Calculated properties

Pd$_4$Zr$_3$ (R$\bar{3}$), substitutional platinum on the palladium site (site 2 of 3), 1 in 16 / hybrid DFT (HSE06) / ΔE$_{sub}$ -0.6 eV
Hf4C2SbAs (P-6m2), Zr substituting for Hf (site 1 of 2), 1 in 16 / WC (remark: doubtful: it includes the strain energy of another functional's geometry) / ΔE$_{sub}$ -0.1 eV
Cu3Au-type InPt$_3$, substitutional rhodium on the indium site, 1 in 8 / hybrid DFT (HSE06) (remark: doubtful: it includes the strain energy of another functional's geometry) / ΔE$_{sub}$ 2.7 eV
Y2In3 (Fdd2), Ga substituting for In (11-fold site), 1 in 18 / hybrid DFT (HSE06) / ΔE$_{sub}$ -0.1 eV
NaTePO5 (P-1), N substituting for O (site 5 of 5), 1 in 20 / DFT-PBEsol / ΔE$_{sub}$ 4.7 eV
rhombohedral barium titanate, substitutional silicon on the oxygen site, 1 in 21 / DFT (r2SCAN) / ΔE$_{sub}$ 10.1 eV
chalcopyrite cadmium silicon arsenide (I$\bar{4}$2d), substitutional thallium on the cadmium site, 1 in 8 / SevenNet-0 (machine-learned potential) / ΔE$_{sub}$ 0.6 eV
ordered In$_{0.4}$Al$_{0.6}$Sb (Cm), substitutional gallium on the indium site, 1 in 6 / DFT (r2SCAN) / ΔE$_{sub}$ 0.0 eV
4H-tin disulfide (P6$_3$mc), substitutional lead on the tin site, 1 in 8 / rVV10 / ΔE$_{sub}$ 1.2 eV
chalcopyrite zinc tin arsenide (I$\bar{4}$2d), substitutional gold on the zinc site, 1 in 8 / DFT (r2SCAN) / ΔE$_{sub}$ 1.3 eV
Hf$_2$Ni$_2$Si$_3$ (P2$_1$/m), substitutional arsenic on the silicon site (3-fold site), 1 in 12 / r2SCAN+SOC (remark: doubtful: it includes the strain energy of another functional's geometry) / ΔE$_{sub}$ 0.8 eV
cinnabar (HgS) (P3221), Ge substituting for S, 1 in 12 / HSE06+D3(BJ) / ΔE$_{sub}$ 2.5 eV
SrAsH (P21/m), Se substituting for As, 1 in 16 / vdW-DF-cx (remark: doubtful: it includes the strain energy of another functional's geometry) / ΔE$_{sub}$ -0.3 eV
ordered AlTeBr$_{0.5}$I$_{0.5}$ (Cm), substitutional arsenic on the tellurium site (site 1 of 2), 1 in 12 / r2SCAN+D3(BJ) / ΔE$_{sub}$ 1.7 eV
thortveitite-type In2Ge2O7 (C2/m), Y substituting for In, 1 in 6 / hybrid DFT (HSE06) (remark: doubtful: it includes the strain energy of another functional's geometry) / ΔE$_{sub}$ -5.7 eV
Co$_2$Cu$_3$Ti$_3$ (P$\bar{6}$2m), substitutional gold on the copper site, 1 in 9 / DFT (r2SCAN) / ΔE$_{sub}$ -0.7 eV
Co$_3$Sc$_2$Si (P6$_3$/mmc), substitutional indium on the silicon site, 1 in 6 / hybrid DFT (HSE06) / ΔE$_{sub}$ 2.6 eV
AlCoNiPt (Cm), substitutional iron on the aluminum site, 1 in 9 / PET-OMat-S (machine-learned potential) / ΔE$_{sub}$ 0.6 eV
Fe4Co3Pd (I4/mmm), Ni substituting for Co (next to 4 Co and 8 Fe), 1 in 12 / hybrid DFT (HSE06) (remark: doubtful: it includes the strain energy of another functional's geometry) / ΔE$_{sub}$ 0.8 eV
Sr2Pd4InAs3 (C222), Na substituting for Sr, 1 in 6 / hybrid DFT (HSE06) / ΔE$_{sub}$ 1.9 eV
cubic inverse perovskite Ba$_3$NSn, substitutional germanium on the tin site, 1 in 8 / SevenNet-0 (machine-learned potential) / ΔE$_{sub}$ 0.7 eV
CuGaO$_4$Sn$_2$ (C2/m), substitutional fluorine on the oxygen site (next to 1 Ga and 3 Sn), 1 in 16 / DFT (r2SCAN) / ΔE$_{sub}$ 0.3 eV
CdHgS$_3$Zn (Pmm2), substitutional gallium on the zinc site (site 2 of 2), 1 in 4 / AM05 (remark: doubtful: it includes the strain energy of another functional's geometry) / ΔE$_{sub}$ 0.8 eV
ordered LiSn$_{0.5}$Ge$_{0.5}$S$_2$ (Cm), substitutional antimony on the germanium site, 1 in 4 / r2SCAN+rVV10 / ΔE$_{sub}$ 1.9 eV
Cu$_2$O$_3$Sr (Pmmn), substitutional hydrogen on the oxygen site (6-fold site), 1 in 24 / SOGGA (remark: doubtful: it includes the strain energy of another functional's geometry) / ΔE$_{sub}$ 2.5 eV
Ag$_2$Ca (Imma), substitutional yttrium on the calcium site, 1 in 8 / mBEEF (remark: doubtful: it includes the strain energy of another functional's geometry) / ΔE$_{sub}$ 0.1 eV
ZrCuGe (Pnma), Sc substituting for Zr, 1 in 8 / DFT (LDA) (remark: doubtful: it includes the strain energy of another functional's geometry) / ΔE$_{sub}$ -0.1 eV
CaAg5F8 (I-4), Cl substituting for F (2-fold site), 1 in 16 / N12 (remark: doubtful: it includes the strain energy of another functional's geometry) / ΔE$_{sub}$ 1.3 eV
VSi$_2$ (vanadium disilicide) (P3$_2$12), substitutional cobalt on the silicon site, 1 in 18 / DFT (r2SCAN) / ΔE$_{sub}$ 1.4 eV
ordered In$_{0.5}$Al$_{0.5}$As$_{0.5}$Sb$_{0.5}$ (P3m1), substitutional tin on the indium site (next to 1 As and 3 Sb), 1 in 8 / BEEF-vdW (remark: doubtful) / ΔE$_{sub}$ 0.6 eV
AsCu$_2$SbSr (P4/nmm), substitutional bismuth on the antimony site, 1 in 8 / PBEsol+D3 (remark: doubtful: it includes the strain energy of another functional's geometry) / ΔE$_{sub}$ 0.5 eV
HfSn3S2Se6 (P2/m), Te substituting for S, 1 in 4 / r2SCAN+D3(BJ) / ΔE$_{sub}$ 0.8 eV